First-principles data

Compound & Case & Theory & Remark & Initial-state indium 1s core-electron binding energy minus its mean value in the film without defects [eV] & Initial-state In 1s core-level shift (CLS) from the same atom's binding energy in the pristine structure [eV] \\
\hline
amorphous In-Zn-O with In:Zn = 5:1 & In atom (neighbours O at 2.01, 2.04, 2.09 and 2.19 Å; nearest metal In at 3.25 Å; 2.42 Å from the defect) at an O vacancy (charge +2; the missing O was bonded to 3 In; nearest metals In at 2.3 Å, In at 2.4 Å, In at 2.4 Å, In at 3.2 Å and In at 3.5 Å) & r²SCAN & not checked against measurements; a learned potential made the glass; without the cell's charged background, about 0.2 eV higher per unit of positive charge; with the core hole its sign may differ & 0.64 & 0.74 \\